DFT results

formula; case; theory; remark; result
freestanding (001)-oriented ZrO2 thin film 12 cation layers thick, cut from the ferroelectric orthorhombic Pca2_1 phase; polar axis c, with 1 × (OH⁻ added on the positive face and H⁺ added on the negative face) per 27 Å² cell; one-shot HSE06 on r2SCAN+rVV10 orbitals and geometries; "not checked against measurements; sensitive to the arrangement of H; the k-mesh can miss a band edge"; "ionisation energy of the positively polarised face 7.59 eV; ionization energy of the negative polar surface 7.22 eV; electron affinity of the positive polar surface 2.38 eV; depth of the conduction band minimum below the vacuum level of the negative polar face 2.01 eV; calculated Eg (counting any surface states) 5.21 eV"
m-HfO2 (001) slab in vacuum (P21/c, 6 cation layers); with 2 HCl taken up on each face per 26 Å² cell; one-shot HSE06 on r2SCAN+rVV10 orbitals and geometries; "not checked against measurements; sensitive to the arrangement of H; the k-mesh can miss a band edge"; "IP (average of both sides) 8.76 eV; mean of the top- and bottom-surface EAs 3.84 eV; calculated Eg (counting any surface states) 4.92 eV"
m-Hf0.5Zr0.5O2 (-111) slab in vacuum (P21/c, 5 cation layers); Hf and Zr in alternate planes, at -1.5% biaxial strain, bare; r2SCAN+rVV10; "the same calculation in HSE06 missed its lab check; the k-mesh can miss a band edge"; "IP (bulk VBM, higher-vacuum-level side) 7.39 eV; ionisation potential from the bulk valence band maximum at the lower-vacuum-level face 7.36 eV"